Calculated properties

| Crystal | Space group | Case | Functional | Lowest optical phonon at the zone centre (negative if imaginary) [cm⁻¹] |
|---|---|---|---|---|
| C10H2F4O2S | No. 2 | at 2 GPa | r²SCAN+D3(BJ) | 63.10 |